According to r2SCAN, Gd3Ir7B2 (R-3m) has a site magnetic moment (max.) of 7.11 μB, a saturation magnetization of 1.31 T, a magnitude of the spin polarization at the Fermi level of 2 % and a min(E_non-FM) − E_FM of 8 meV per magnetic atom.